First-principles data

Within LAK on r2SCAN geometries, cerium-doped c-SrTiO3 (Pm-3m) (Ce on 12.5% of Ti sites, 2.1×10²¹ Ce atoms per cm³) (neutral dopants in a periodic supercell, undoped r2SCAN lattice parameters, without SOC) (remark: not checked against measurements; forms that distort the whole host were lower) is found to have a mean energy of the Ce f level in the conduction band (above the valence band edge) of 4.07 eV, a bottom of the Ce f level in the conduction band (above the valence band edge) of 3.44 eV, a top of the Ce f level in the conduction band (above the valence band edge) of 5.02 eV, a filling of the Ce f level in the conduction band of 0.0 % and a share on Ce of the Ce f level in the conduction band of 62 %.

Within r2SCAN, anatase TiO2:Ce (I41/amd) with Ce_Ti on 1.56% of Ti sites, 4.6×10²⁰ cm⁻³ (neutral dopants in a periodic supercell, undoped r2SCAN lattice parameters, without SOC) (remark: not checked against measurements) is found to have a mean energy of the Ce f level in the conduction band (above the valence band edge) of 3.08 eV, a bottom of the Ce f level in the conduction band (above the valence band edge) of 2.81 eV, a top of the Ce f level in the conduction band (above the valence band edge) of 3.30 eV, a filling of the Ce f level in the conduction band of 0.0 % and a share on Ce of the Ce f level in the conduction band of 73 %.

Within LAK on r2SCAN geometries, cerium-doped anatase TiO2 (I41/amd), 6.25% Ti-site substitution, 1.8×10²¹ cm⁻³ (neutral dopants in a periodic supercell, undoped r2SCAN lattice parameters, without SOC) (remark: not checked against measurements) is found to have a mean energy of the Ce f level in the conduction band (above the valence band edge) of 3.28 eV, a bottom of the Ce f level in the conduction band (above the valence band edge) of 2.90 eV, a top of the Ce f level in the conduction band (above the valence band edge) of 3.57 eV, a filling of the Ce f level in the conduction band of 0.0 % and a share on Ce of the Ce f level in the conduction band of 80 %.